Calculated properties

A Ga atom (bonded to 4 O; 3.62 Å from the defect) at interstitial H (charge -1; as a hydroxyl; nearest metals Ga at 2.4 Å, In at 2.8 Å, In at 2.8 Å, Ga at 2.9 Å and Zn at 2.9 Å) in InGaZnO4 in a low-density amorphous state at 5.53 g/cm³ was studied in HSE06 on r2SCAN geometries (remark: such values missed their lab check; a learned potential made the glass; it may ionize in a larger cell; metals trap two of the electrons, and in HSE06 such forms are almost never as stable as charge +1; includes a lasting rearrangement of the glass; the sign means little, as η is near 1), where its ⁷¹Ga quadrupolar coupling constant C_Q equals 15.5 MHz.